amorphous In-Ga-Zn oxide (In:Ga:Zn = 1:4:1), O atom (bonded to 2 Ga and 1 Zn; 2.67 Å from the defect) at interstitial H (charge -1; as H on metal; nearest metals Ga at 1.6 Å, Zn at 1.8 Å, Ga at 2.8 Å, Ga at 2.9 Å and In at 3.1 Å)
functional: HSE06 on r2SCAN geometries
remark: such values missed their lab check; a learned potential made the glass; usually not the lowest form at this charge; includes a lasting rearrangement of the glass
¹⁷O C_Q: 6.46 MHz

zinc-blende GaP (F-43m), vacancy of P, net spin 1 μB at charge +2 and 0 μB at charge +1
functional: DD-r2SCAN
remark: one charge is never the lowest (negative U); such values missed their lab check
vertical emission energy for radiative electron capture at charge state +2: 1.66 eV
vertical photoionization energy for hole emission from charge state +2: 0.70 eV

zircon-type ZrSiO4, Al-Al pair (Al_Si–Al_Si), charge -1, spin 1/2, about Cs symmetry, nucleus: Al with 4 O at 1.73 Å, part of the defect, 3.3 Å from the atom with the most spin
functional: hybrid DFT (HSE06)
remark: this charge is never the stable one; the isotropic part lacks core polarization
²⁷Al Fermi contact coupling A_iso: -2.67 MHz
b(²⁷Al) = (A_∥ − A_iso)/2: 0.42 MHz

IrSi (Pnma), Ti on Ir's site, rich limits set by the pure elements or spontaneous vacancies, ignoring other compounds
functional: PBEsol on r2SCAN geometries
remark: not checked against measurements
dissolution energy of Ti from bulk Ti (Ir-rich): -0.05 eV
dissolution energy of Ti from bulk Ti (Si-rich): -1.51 eV

beta-silicon nitride, Hf-Ge pair (Hf_Si–Ge_Si), charge -1, spin 1/2, about C1 symmetry, nucleus: Si with 4 N at 1.65 to 1.75 Å, 3.06 Å from the atom with the most spin
functional: hybrid DFT (HSE06)
remark: this charge is never the stable one; the isotropic part lacks core polarization
Fermi-contact hyperfine coupling a for silicon-29: -61.1 MHz
silicon-29 dipolar hyperfine coupling constant (A∥ − A_iso)/2: -2.97 MHz

dissociation step cyclo[C(CH2CH3)(SiH2)CHCHCHCH]_ads → CpEt_ads + SiH2_ads on the CoSi2(110) slab with Co and Si in its terminating layer
functional: harmonic transition-state theory on rev-vdW-DF2
remark: this method missed its lab check on barriers
lg(k_fwd/s⁻¹) at 200 °C: 6.6
lg(k_fwd/s⁻¹) at 300 °C: 8.0
lg(k_fwd/s⁻¹) at 400 °C: 9.0
log10 of the backward rate constant in site⁻¹ s⁻¹ at 300 °C and unit coverages: 6.1

amorphous ternary oxide containing indium and gallium in a mole ratio of 2 to 1, O atom (bonded to 4 In; 2.37 Å from the defect) at interstitial H (charge +1; as a hydroxyl; nearest metals In at 2.5 Å, Ga at 2.6 Å, In at 2.6 Å, Ga at 2.8 Å and In at 2.8 Å)
functional: LAK on r2SCAN geometries
remark: such values missed their lab check; a learned potential made the glass; the sign means little, as η is near 1
¹⁷O C_Q: -2.05 MHz

amorphous 1:3:6 indium-gallium-zinc oxide, Zn atom (bonded to 4 O and 1 H; to 4 O without the defect; 1.83 Å from the defect) at interstitial H (charge -1; as H on metal; nearest metals Zn at 1.6 Å, Zn at 1.8 Å, Ga at 2.5 Å, Zn at 3.1 Å and Zn at 3.3 Å)
functional: DFT (r2SCAN)
remark: such values missed their lab check; a learned potential made the glass; usually not the lowest form at this charge; the sign means little, as η is near 1
⁶⁷Zn quadrupolar coupling constant C_Q: -11.3 MHz
EFG tensor asymmetry: 0.96

uncovered (111) face of copper, C atom (in C2H6N; bonded to 3 H and N; one of 4 alike) of the adsorbed product of the step Ti(NMe2)3* → Ti(NMe2)2* + NMe2* (earlier: Ti(NMe2)4 dissociates at its bond to NMe2), coverage 1.14 per nm²
functional: r2SCAN+rVV10
remark: the product may have lower forms
r(C-H): 1.10 angstrom
r(C-N): 1.46 angstrom
height along the surface normal, measured from the adsorbate-free slab's topmost heavy atom: 2.7 angstrom

amorphous 3:2:1 indium-gallium-zinc oxide, O atom (bonded to 2 In and 2 Ga at 1.86 to 2.18 Å), defect-free, quenched sample 5
functional: DFT (r2SCAN)
remark: such values missed their lab check; a learned potential made the glass
¹⁷O C_Q: -1.94 MHz
EFG tensor asymmetry: 0.78

amorphous ternary oxide containing indium and zinc in a mole ratio of 1 to 2, Zn atom (bonded to 3 O; to 4 O without the defect; 2.21 Å from the defect) at an O vacancy holding two H (charge +2; as one H on metal and a hydroxyl; the missing O was bonded to 1 In and 3 Zn; nearest metals Zn at 1.9 Å, Zn at 2.0 Å, In at 2.2 Å, Zn at 2.2 Å and Zn at 2.8 Å)
functional: HSE06 on r2SCAN geometries
remark: such values missed their lab check; a learned potential made the glass
⁶⁷Zn quadrupolar coupling constant C_Q: 56.7 MHz

the transition state of the gas-phase protolysis SiH2(N(CH3)2)(NH2) + NH3 → SiH(N(CH3)2)(NH2)2 + H2, singlet path
functional: ωB97X-D3(BJ)
absolute frequency of the imaginary mode: 1391 cm^-1
r(Si–H) for the extra bond linking the two reactants: 1.91 angstrom
Mayer bond order of the additional Si–H bond between the two reactants: 0.17
Hirshfeld charge of the first reactant fragment: -0.13 e

a regular La-O bond near the interface of amorphous La2O3 on amorphous SiO2, 0.1 Å into the amorphous SiO2 from interface 1, total charge 0, reaction: La-O + H2O → La-OH + H-O
functional: HISS + transition-state theory with a kT/h prefactor
remark: one path at one site in one model; the bonds that change differ from those named; not checked against measurements
log10 of the ZPE-corrected forward rate constant in s⁻¹ at 125 °C: -23.5
log10 of the ZPE-corrected forward rate constant in s⁻¹ at 400 °C: -8.4
log10(k_reverse [s⁻¹]) at 125 °C, incl. ZPE: 10.5
log10(k_reverse [s⁻¹]) at 400 °C, incl. ZPE: 11.7

chlorine loss from adsorbed SiHCl3 (SiHCl3* → SiHCl2* + Cl*) on the Si-terminated C54-TiSi2(111) slab carrying 4.4 preadsorbed CH3CH(CH3)O/nm², 1.36 nm² cell
functional: harmonic transition-state theory on optB88-vdW//rev-vdW-DF2
remark: the same calculation in rev-vdW-DF2 missed its lab check on clean surfaces' barriers; the surface itself rearranges; the layer rearranges into a higher form than its reference, and a lower one may exist; an adsorbed state may be short-lived; the layer has a lower arrangement that the search missed; counts from the reactant's rearranged layer; the search may have missed a lower arrangement of the layer; the barrier may be too low, as DFT didn't follow the whole path; a lower path may have been missed
log10 of the backward rate constant in site⁻¹ s⁻¹ at 300 °C and unit coverages: 5.9

dinickel silicide (Pnma, #62), Co2Si-type structure, axes b < a < c, in shear on (101) along [010], other stresses relaxed
functional: DFT (r2SCAN)
shear-induced dilatation at 19.2% shear strain: 1.5 %
shear-induced dilatation at 21% shear strain: 1.5 %

Ir(EtCp)(chd) adsorbed on Ir(100), chd: 1,3-cyclohexadiene
functional: detailed balance with unit sticking on r2SCAN+rVV10//rev-vdW-DF2
remark: the same calculation in rev-vdW-DF2 missed its lab check on binding energies; an adsorbed state has a lower form, perhaps behind a barrier
log₁₀ of the desorption rate coefficient in s⁻¹ at 200 °C: -2.9
log₁₀ of the desorption rate coefficient in s⁻¹ at 300 °C: 0.7
log₁₀ of the desorption rate coefficient in s⁻¹ at 400 °C: 3.2